Calculations on an antimony-for-tellurium substitution (SbTe) in RuAsTe (P21/c, #14) (in the growth environment that most promotes this defect) with r2SCAN with HSE06 band edges yield a charge-state 0 formation energy (E_F at the VB maximum) of 0.89 eV and a charge-state -1 formation energy (E_F at the VB maximum) of 0.93 eV.
With r2SCAN with HSE06 band edges, we obtain for an oxygen-for-phosphorus substitution (OP) in Be2Si2As3P (C2, #5) (in the growth environment that most promotes this defect) a charge-state +1 formation energy (E_F at the VB maximum) of 2.80 eV, a charge-state 0 formation energy (E_F at the VB maximum) of 3.36 eV and a charge-state -1 formation energy (E_F at the VB maximum) of 4.44 eV.